{"formula": "HfZrPtSe₆", "sg": "P3m1", "case": "+2.25% shear strain between [11-20] and [1-100]", "xc": "r2SCAN+D3(BJ)", "mean distance to the nearest neighbour [Å]": 2.612, "shortest distance from Zr to its first shell of neighbours [Å]": 2.672, "longest distance from Zr to its first shell of neighbours [Å]": 2.692}
{"formula": "AgTi₄", "sg": "I4/mmm", "case": "+4.5% shear strain between [100] and [001]", "xc": "HISS", "remark": "without LO-TO splitting", "highest zone-center phonon frequency [cm⁻¹]": 283}